When the reaction Mo(PhEt)2* → Mo(cyclo[C(CHCH3)CHCHCHCHCH])(PhEt)* + H* on Mo(110) precovered with 9.1 CO per nm² (1.75 nm² cell, PhEt: ethylbenzene) is calculated with harmonic transition-state theory on RPBE//rev-vdW-DF2 (remark: any barrier to entering the layer is left out; may be too fast, as any rise to the separated fragments isn't counted), the log10 of the reaction probability per collision from the gas (300 °C, if the layer doesn't block it) is -28.1. We ran harmonic transition-state theory on RPBE//rev-vdW-DF2 on the reaction Ru(C6H6)(chd)* → Ru(cyclo[CCHCHCHCHCH])(chd)* + H* on Ru(10-15) precovered with 5.9 O per nm² (1.69 nm² cell, chd: 1,3-cyclohexadiene) (remark: the layer rearranges into a higher form than its reference, and a lower one may exist; the search may have missed a lower arrangement of the layer; may be too fast, as any rise to the separated fragments isn't counted) and found that its log10 of the reaction probability per collision from the gas (300 °C, if the layer doesn't block it) is -9.5. When the reaction Rh(C2H4)2(Cp)* → Rh(C2H4)2* + (Cp)* on Rh(111) precovered with 10.2 O per nm² (1.57 nm² cell) is calculated with harmonic transition-state theory on rev-vdW-DF2 (remark: this method missed its lab check on clean surfaces' barriers; the barrier may be too high, as the path starts above the reactants' lowest state; DFT didn't follow the whole path; may be too fast, as any rise to the separated fragments isn't counted), the log10 of the reaction probability per collision from the gas (300 °C, if the layer doesn't block it) is -8.0.